Computed values

| crystal | system | method | remark | result |
|---|---|---|---|---|
| amorphous gallium-oxygen (40 at.% Ga and 60 at.% O) | Mo incorporated on the Ga site (Mo(Ga)) | HSE | this method missed its lab check; a learned potential made the glass; often inside a band | standard deviation of the vertical +2 → +1 trap level above the valence band edge, taken over sites 0.23 eV |
| amorphous aluminum-magnesium-oxygen (28.6 at.% Al, 14.3 at.% Mg and 57.1 at.% O) | C interstitial (C(i)) | HSE | this method missed its lab check; a learned potential made the glass; often inside a band | standard deviation of the vertical 0 → -1 trap level above the valence band edge, taken over sites 0.38 eV; standard deviation of the vertical -1 → -2 trap level above the valence band edge, taken over sites 0.21 eV |
| amorphous Te0.55Ge0.27Sb0.18 | - | r2SCAN+rVV10 | a learned potential made the glass | density 5.62 g/cm³ |
| amorphous Zn38Ga37In25 oxide | - | r2SCAN+rVV10 | a learned potential made the glass | ion-clamped dielectric constant 3.99; static dielectric constant ε_0 14.1 |